| crystal | space group | case | method | remark | result |
|---|---|---|---|---|---|
| gaseous GeMe3(NC4H8) | - | name: trimethyl(pyrrolidino)germane | binary-encounter-Bethe (BEB) theory on G0W0 levels//ωB97X-D3(BJ) | this method missed its lab check | maximum total ionisation cross section by electron impact 27.2 Å² |
| aluminum nitride | - | H–Sc complex (Hᵢ–Sc_{Al}), in the q = -1 charge state | r2SCAN | such values missed their lab check | initial-state ΔE_B(N 1s) w.r.t. perfect crystal (avg. of 2 atoms at r = 2.0 Å from defect center, lower-valued of 2 site types at this r) -1.08 eV; N 1s BE(defective) − BE(pristine), initial state only, single atom, higher-valued of 2 kinds of site at 2.0 Å from the defect centre -0.76 eV; initial-state N 1s ΔBE referenced to the defect-free host (1 atom, distance to defect center 2.9 Å, algebraic minimum over 2 nonequivalent sites at that distance) -0.88 eV; nitrogen 1s initial-state chemical shift in binding energy, referenced to the perfect lattice and averaged over the 2 atoms in the higher-valued of 2 distinct sets lying 2.9 Å from the centre of the defect -0.60 eV; initial-state N 1s BE shift vs. pristine bulk (one atom, 3.0 Å from defect center) -0.85 eV; initial-state N 1s BE shift vs. pristine bulk (one atom, 3.5 Å from defect center) -0.16 eV |
| gas-phase protolysis Ni(CH2CHCH2)Cp + HBr → Ni(CH2CHCH2)Br + CpH | - | - | transition-state theory with Eckart tunneling on PW6B95-D3(BJ)//ωB97X-D3(BJ) | the same calculation in ωB97M-V missed its lab check on rates | log₁₀ of the rate coefficient in cm³ molecule⁻¹ s⁻¹ at 100 °C in the high-pressure limit -20.1; log₁₀ of the rate coefficient in cm³ molecule⁻¹ s⁻¹ at 200 °C in the high-pressure limit -18.7; log₁₀ of the rate coefficient in cm³ molecule⁻¹ s⁻¹ at 300 °C in the high-pressure limit -17.8; log₁₀ of the rate coefficient in cm³ molecule⁻¹ s⁻¹ at 400 °C in the high-pressure limit -17.1 |
| SiH₂I–I bond-breaking step SiH₂I₂* → SiH₂I* + I* on Ni-terminated δ-Ni₂Si(100) (b < a < c) with 13.4 Si nm⁻² preadsorbed | - | supercell area of 1.05 nm² | r²SCAN+rVV10//rev-vdW-DF2 | not checked against measurements; the surface itself rearranges | ΔE of reaction with adsorbates at infinite separation -2.08 eV |
| hydroxylated monoclinic HfO2(-111), with 2.3 terminal OH, 2.3 bridging OH and 2.3 H2O per nm² | - | C atom (bonded to 3 H and N; one of 4 alike) of intact adsorbed Hf(NEtMe)4, coverage 0.76 per nm² | PBEsol ΔSCF on r²SCAN+rVV10 geometries | not checked against measurements; at best metastable, as a reacted form is lower; a bond of the surface opens | C 1s CLS referenced to C bonded to 3 H and N in free Hf(NMeEt)4, average of 4 like atoms -0.88 eV |
| amorphous In-Ga oxide (In:Ga = 1:1) | - | O atom (bonded to 2 In and 2 Ga; 2.78 Å from the defect) at interstitial H (charge -1; as H on metal; nearest metals Ga at 1.7 Å, In at 1.9 Å, Ga at 2.9 Å, Ga at 3.0 Å and In at 3.5 Å) | HSE06 on r²SCAN geometries | such values missed their lab check; a learned potential made the glass; usually not the lowest form at this charge | ¹⁷O NMR quadrupolar coupling parameter C_Q -2.73 MHz |
| Ti(CH2)Cl3 adsorbed on Si/Ti-terminated Ti5Si3(0001) | - | - | RPBE//rev-vdW-DF2 | the same calculation in rev-vdW-DF2 missed its lab check; the program warned about an electronic state | formation energy relative to Ti(s), CH₄(g), HCl(g) and H₂(g) -3.80 eV |
| interstitial hydrogen near the interface between GeO₂ and Ge(111) | - | z = 2.2 Å into a-GeO₂ (z = 0 at interface 1), nearest bonded atoms 1 O at q = +1 and 1 O at q = -1 | HISS | one site in one model; one charge is only metastable; includes a wider rearrangement of the stack; the H stays a proton, with its electrons on the stack's own atoms; the same calculation in HSE06 missed its lab check | +1/-1 trap level above the germanium valence band edge 0.94 eV |
| beta-gallium oxide | C2/m | vanadium on the Ga site, Ga site type: 6 × O at mean 2.00 Å, spin polarization 0 μB at q = +2 and 1 μB at q = +1, metastable minimum used for q = +2 | HSE06 | such values missed their lab check | emission FWHM at 0 K for electron capture in charge state +2 0.55 eV |
| rock-salt PbSe | Fm-3m | Sn on Se's site | r²SCAN+rVV10 | a lower state may be missing; the spin is unsure | number of unpaired spins in charge state -1 1; number of unpaired spins in charge state -2 0.0; Sn site-projected magnetic moment inside the PAW augmentation sphere, defect charge -1 0.16 μ_B |
| H₃O⁺-assisted cleavage of the Si–N bond of SiH(OH)₂-NHSiH₃ (a Si3N4 model cluster) by H₃PO₄ in water | - | explicit solvation by 3 extra waters, 1 molar etchant in preassociated form, associative channel | ωB97M-V/SMD//B3LYP-D4 | this method missed its lab check; ωB97M-V's Si-N barriers are far below those from measured etch rates | maximum Gibbs energy rise from the reactants or any minimum to a later transition state at 25 °C 20.6 kJ/mol; log10 k (Eyring, per bond, k in s⁻¹, 25 °C, 1 M preassociated etchant) 9.2 |
| surface dissociation of Al(C₂H₅)₂(acac)* into Al(C₂H₅)₂* and acac* on Al-terminated NiAl(100) | - | acac: acetylacetonate | harmonic transition-state theory on rev-vdW-DF2 | this method missed its lab check on barriers; only an estimate, as no saddle converged | base-10 logarithm of the forward reaction rate constant in s⁻¹ at 200 °C 3.2; base-10 logarithm of the forward reaction rate constant in s⁻¹ at 300 °C 5.1; base-10 logarithm of the forward reaction rate constant in s⁻¹ at 400 °C 6.5; base-10 logarithm of the per-site reverse rate constant in s⁻¹ at 300 °C and unit coverages 5.6; log10 of the reactive sticking coefficient at 300 °C 0.0 |
| amorphous InGaZnO_x (In/Ga/Zn molar ratio 5/1/3) | - | O atom (bonded to 2 In, 1 Ga and 1 Zn; 3.68 Å from the defect) at interstitial H (charge +1; as a hydroxyl; nearest metals Zn at 2.4 Å, Ga at 2.4 Å, In at 2.4 Å, In at 2.5 Å and Zn at 2.6 Å) | LAK on r²SCAN geometries | such values missed their lab check; a learned potential made the glass | ¹⁷O NMR quadrupolar coupling parameter C_Q 2.14 MHz |
| amorphous AlOF | - | ligand transfer F* + AlCl2(CH3) → Cl* + AlFCl(CH3), which hands Cl to a top Al atom (originally bonded to 4 F and 2 O), 1.39 nm² cell | ωB97M-V//r²SCAN+rVV10 | r2SCAN+rVV10 missed its lab check on barriers; a lower path may exist; a more strongly bound state lies off this path; one site of one small amorphous model; the barrier may be largely the molecule's release from another site; the starting site has a lower form | effective activation energy E_a,eff (largest uphill climb from any state to a later one, desorption included) 1.74 eV |
| gaseous TiCl3(hmds) | - | name: (bis(trimethylsilyl)amido)trichlorotitanium | binary-encounter-Bethe (BEB) theory on G0W0 levels//ωB97X-D3(BJ) | not checked against measurements | maximum total ionisation cross section by electron impact 41.4 Å²; electron kinetic energy at the ionisation cross-section peak (E_peak) 70 eV |
| amorphous InGaZnO_x (In/Ga/Zn molar ratio 3/1/1) | - | O atom (bonded to 2 In and 1 Zn; 2.83 Å from the defect) at interstitial H (charge +1; as a hydroxyl; nearest metals In at 2.5 Å, Ga at 2.6 Å, Zn at 2.6 Å, In at 2.6 Å and In at 2.7 Å) | r2SCAN | not checked against measurements; a learned potential made the glass; without the cell's charged background, about 0.2 eV higher per unit of positive charge; with the core hole its sign may differ | initial-state O 1s binding energy relative to the average for oxygen in the defect-free film -0.32 eV; O 1s BE shift (initial state only, same atom, defective minus pristine) 0.27 eV |
| bare MgO(100) | - | ordered monolayer of the phosphonic acid C10H6F17O3P (R-PO(OH)2 → RPO3H* + H*, R = 1H,1H,2H,2H-perfluorodecyl, H* on a surface anion), 3.25 molecules per nm², 2 per cell | rev-vdW-DF2 | - | number of gauche dihedrals in the tail chains 0 per cell; average number of molecule–surface bonds 2 per molecule; average length of the bonds between the molecule's oxygen and surface magnesium 2.07 angstrom |
| transition state for O diffusion into the Si-terminated tetragonal WSi₂(112) surface | - | Γ_O = 4.8 nm⁻² (4 atoms per cell), only the most weakly bound adatom displaced, between the most stable site 0–2.15 Å deep and the most stable site 2.15–4.3 Å deep | rev-vdW-DF2 | - | Δr_max of the host atoms (due to all O in the cell) 0.84 angstrom; substrate distortion energy E_dist per cell from all oxygen atoms combined 3.22 eV |
| Si₂=N• dangling bond at the interface of nitrided SiO₂ with Si₀.₇₅Ge₀.₂₅(110) pseudomorphically strained to Si | - | 0.3 Å into the amorphous SiO2 from interface 2, total charge 0, reaction: N-H + H′2 → N-H′ + HH′ | r²SCAN + transition-state theory with a kT/h prefactor | one path at one site in one model; the same calculation in HSE06 missed its lab check | log10(k_forward [s⁻¹]), ZPE included, at 125 °C -27.1; log10(k_forward [s⁻¹]), ZPE included, at 400 °C -10.5; log10(k_reverse [s⁻¹]) at 125 °C, incl. ZPE -27.1; log10(k_reverse [s⁻¹]) at 400 °C, incl. ZPE -10.5 |
| gas-phase dissociative electron attachment e⁻ + PtF(acac) → Pt(acac)⁻ + F | - | acac: acetylacetonato | r²SCAN-D4//ωB97X-D3(BJ) | not checked against measurements | thermochemical reaction threshold ΔE(0 K) 3.34 eV |
| MoCl₄ adsorbed on the N(CH₃)₂-precovered Si-terminated Mo₃Si(110) surface (3.7 N(CH₃)₂/nm²) | - | supercell area of 1.35 nm² | r²SCAN+rVV10//rev-vdW-DF2 | the same calculation in rev-vdW-DF2 missed its lab check on clean surfaces; the layer rearranges into a higher form than its reference, and a lower one may exist; the search may have missed a lower arrangement of the layer | adsorption energy E_ads (negative = bound) -2.86 eV |
| rhodium | Fm3̄m | random distribution of Pd on the Rh sublattice, 25.0 defects per 100 lattice sites, static lattice, directionally averaged | LDA + Kubo-Greenwood on PBEsol geometries | - | residual electrical resistivity 12.9 micro-ohm cm; residual resistivity per unit defect concentration 0.52 μΩ cm per % of sites |
| Zn2SnO4 (P4122) with Si on 6.25% of the Sn sites (7.7×10²⁰ cm⁻³) | - | periodic array of neutral dopants, at the undoped r2SCAN lattice, no spin-orbit coupling | TASK on r²SCAN geometries | not checked against measurements | ratio of free-carrier concentration in the host bands to dopant concentration 0.00 |
| Ga-Zn-O in the amorphous phase (Ga:Zn at. ratio 2:1) | - | Ga atom (bonded to 5 O; to 4 O without the defect; 2.42 Å from the defect) at interstitial H (charge -1; as a hydroxyl; nearest metals Ga at 2.4 Å, Ga at 2.5 Å, Ga at 2.6 Å, Ga at 2.8 Å and Zn at 3.0 Å) | LAK on r²SCAN geometries | such values missed their lab check; a learned potential made the glass; metals trap two of the electrons; includes a lasting rearrangement of the glass | ⁷¹Ga quadrupole coupling constant (C_Q) 15.1 MHz |